We ran PBEsol on Sn₂Cu₅Sc (space group P4/mmm) and found that its average DOS within approximately ±0.4 eV of the Fermi level is 0.326 states/eV per atom.
We ran r2SCAN+SOC on a neutral Zr vacancy (17-fold site) in Zr₅Si₃N (space group P-31m) (cell size N_atoms = 54) and found that its average DOS within approximately ±0.4 eV of the Fermi level is 0.421 states/eV per atom.
We ran PBEsol on a Sn substitutional on Al in Al₃NiSr₃Ge₂ (space group P-62m) (x_Sn = 16.7%) and found that its average DOS within approximately ±0.4 eV of the Fermi level is 0.393 states/eV per atom.
We ran rev-vdW-DF2 on an Ag substitutional on Rh (next to 10 Ir and 2 Rh) in Rh₃Ir₅ (space group Cmmm) (1/12 substitution) and found that its average DOS within approximately ±0.4 eV of the Fermi level is 1.103 states/eV per atom.